Calculations on the V_{Si}^{0} defect in TaSi2 (space group P6222) with PBEsol on r²SCAN geometries (remark: not checked against measurements) yield a defect formation energy with the Si chemical potential set to bulk Si of 2.31 eV.

Calculations on the reaction C2H5* + O* → CH3CH* + OH* on Mo(111) with harmonic transition-state theory on r²SCAN+rVV10//rev-vdW-DF2 (remark: the same calculation in rev-vdW-DF2 missed its lab check on barriers) yield a log10 of the forward rate constant in s⁻¹ at 200 °C, per site at unit coverages of 0.9, a log10 of the forward rate constant in s⁻¹ at 300 °C, per site at unit coverages of 3.0, a log10 of the forward rate constant in s⁻¹ at 400 °C, per site at unit coverages of 4.6 and a log10(k_rev/s⁻¹) at 300 °C, per site at unit coverages of 8.0.

Calculations on one HF molecule in low-k organosilicate glass (SiCOH) with a 1:1 CH3:Si ratio (Si22C22O33H66 supercell) (diffusion bottleneck in a single cell, its center 1.32 Å from the closest atom of the guest-free glass, closest contact d(H–O) = 1.54 Å) with transition-state theory on r²SCAN+rVV10 (remark: not checked against measurements; the glass is a bond-switching model; a lower path may be missing; uncertain by an order of magnitude or more; a real film may be far more permeable) yield a log10 P at 200 °C for that cell (dilute-gas permeability P in mol/(m·s·Pa)) of -13.7 and a log10 P at 400 °C for that cell (dilute-gas permeability P in mol/(m·s·Pa)) of -14.1.

Calculations on a nearest-neighbor C_{O}–Si_{Al} pair in alpha-Al2O3 (space group R-3c) (charge -3, C1 symmetry, atom: the defect's C, with 1 Si and 3 Al as neighbours) with DFT (r2SCAN) yield an Einstein wavenumber ν̃_E in the stiffest direction with the remaining atoms held fixed of 1011 cm^-1, an Einstein-oscillator wavenumber ν̃_E for one atom vibrating along its second-stiffest axis in an otherwise rigid lattice of 873 cm^-1 and an Einstein-oscillator wavenumber ν̃_E for one atom vibrating along its axis of smallest force constant in an otherwise rigid lattice of 643 cm^-1.

Calculations on Pca2₁ ZrO2 with 3.12% Sc on cation sites and 1.56% Cl on anion sites (unstressed, disorder represented by a single Zr31ScO63Cl quasirandom cell) with r²SCAN+rVV10 yield a ⟨ε^S⟩, static relative permittivity of 25.3, an εaa(0) at fixed strain, a being the long axis of 21.7, a static dielectric constant along b at fixed strain of 26.8 and a static dielectric constant parallel to the polarization axis c at constant strain of 27.4.

With r²SCAN+rVV10//rev-vdW-DF2, we obtain for scission of surface-bound Si3H8 into surface-bound SiH3SiH2 and SiH3 on the Co/Si termination of CoSi(100) (remark: the same calculation in rev-vdW-DF2 missed its lab check; it probably has a faster way to split; the slab's lower magnetic state isn't used) a transition-state energy relative to the gas-phase reactant of -3.52 eV.

Calculations on a free-standing (011) film of 8 cation layers cut from polar orthorhombic (Pca21) ZrO2 (polar axis c, with 1 NH3 taken up on each face per 38 Å² cell) with LDA on r²SCAN+rVV10 geometries (remark: not checked against measurements; it may have no barrier to the lower form; sensitive to the arrangement of H; only metastable) yield an electron potential energy in vacuum outside the positive polar surface minus that outside the negative one of -1.81 eV.

With CCSD(T)//ωB97X-D3(BJ), we obtain for the gas-phase dissociation BF3(NHMe2) → BF2(NHMe2) + F (remark: not checked against measurements) a bond dissociation energy (BDE) at 0 K of 7.42 eV.

Calculations on Ru(acac)2 adsorbed on Ru(10-15) (acac: acetylacetonate) with optB88-vdW//rev-vdW-DF2 (remark: the same calculation in rev-vdW-DF2 missed its lab check) yield a formation energy relative to Ru(s), CH4(g), H2O(g) and H2(g) of 6.58 eV.

With r²SCAN+rVV10, we obtain for P42/nmc tetragonal ZrO2, Mg on 6.25% of cation sites, compensating O vacancies on 3.12% of O sites (epitaxially strained to the (001) plane of the polar phase at +2% biaxial strain, in its own lowest-energy orientation, single Zr30Mg2O62 SQS) (remark: not checked against measurements; the tetragonal cell is distorted, and is tetragonal only on average; the cell is held, and may deform if free) a direction-averaged optical permittivity of 4.88.

Calculations on a nearest-neighbor Ge_{Si}–N_{i} pair in diamond cubic Si (space group Fd-3m) (charge 0, spin 1/2, about Cs symmetry, nucleus: Si with 1 N at 1.73 Å and 3 Si at 2.29 to 2.66 Å, with the most spin) with r²SCAN on HSE06 geometries (remark: the isotropic part lacks core polarization) yield a ²⁹Si isotropic hf coupling (Axx + Ayy + Azz)/3 of -196 MHz and an anisotropic HF interaction constant b for ²⁹Si (defined by A∥ = a + 2b) of -48.4 MHz.

With ωB97M-V//ωB97X-D3(BJ), we obtain for the gas-phase dissociative ionization e⁻ + CuCl(NCMe) → CuCl⁺ + MeCN + 2 e⁻ (NCMe: acetonitrile) (remark: not checked against measurements) a 0 K thermochemical threshold energy of 11.73 eV.

With r²SCAN+rVV10, we obtain for the removal of one surface atom as AlH(g) on bare Al(111) following hydrogen adsorption, 7.3 × 10¹⁴ cm⁻² H added (lateral cell area of 0.83 nm²) (remark: not checked against measurements; a rebuilt layer, which a real surface needn't reach; an upper bound) a ΔE_removal at the most favorable site found, with any ligands drawn from the surface of 3.69 eV.

Calculations on the reaction Ru(CO)3(dmbd·H)* + H2 → Ru(CO)2(dmbd·H)(H2)* + CO on methylated amorphous SiO2 (a model of SiOCH), with 2.8 Si-CH3 and 1.4 OH per nm², carrying the product of O-H* + Ru(dmbd)(CO)3 → O-Ru(CO)3(dmbd·H)* (1.45 nm² cell) with HSE06-D3(BJ)//r²SCAN+rVV10 (remark: not checked against measurements; one patch of a glass that a learned potential made; the slab may have a lower form) yield a ΔEr for forming the adsorbed products from the non-interacting reactants of 0.77 eV, an energy of the separated products relative to the separated reactants of 0.95 eV and a desorption energy E_des of the gas-phase product of 0.19 eV.

Calculations on the elementary step BH2N(C(CH3)(NCH(CH3)2))(CH(CH3)2)* → BHN(C(CH3)(NCH(CH3)2))(CH(CH3)2)* + H* over Cu(111) with RPBE//rev-vdW-DF2 (remark: the reactant is unbound in this method, so this means little) yield an Ea from the adsorbed reactant of 0.54 eV.

With HSE06 on r²SCAN geometries, we obtain for a Zn atom (bonded to 4 O; to 5 O without the defect; 2.67 Å from the defect) at an O vacancy (charge +2; the missing O was bonded to 1 In and 3 Zn; nearest metals Zn at 1.9 Å, In at 2.6 Å, Zn at 2.7 Å, Zn at 2.7 Å and Zn at 3.1 Å) in In-Zn-O in the amorphous phase (In:Zn at. ratio 1:3) (remark: such values missed their lab check; a learned potential made the glass) a ⁶⁷Zn quadrupolar coupling constant C_Q of 30.3 MHz.